DFT results

LDA on r²SCAN+rVV10 geometries gives an antipolar Pbca Hf$_{0.5}$Zr$_{0.5}$O$_2$ (001) slab in vacuum (6 cation layers) (indexed on a 10.0 × 5.2 × 5.1 Å cell, Hf and Zr in alternate planes, in-plane lattice relaxed, with areas as cut, bare) (remark: not checked against measurements) a surface energy (mean of both faces) of 2.0 J/m², an energy relative to the bulk monoclinic (P21/c) phase of 573.2 meV per cation, an energy of the crystal that it was cut from relative to the bulk monoclinic (P21/c) phase of 27.2 meV per cation and a magnitude of the difference between its faces' vacuum levels of 0.00 eV.